formula  space group  method  Im ε$_{inter}$ at ħω = 0.5 eV  Im ε$_{inter}$ at ħω = 0.75 eV  Im ε$_{inter}$ at ħω = 1 eV  Im ε$_{inter}$ at ħω = 1.25 eV  Im ε$_{inter}$ at ħω = 1.5 eV  Im ε$_{inter}$ at ħω = 2 eV
titanium(IV) selenide  R$\bar{3}$m  r2SCAN+rVV10  1.4  10  12  13  32  7.1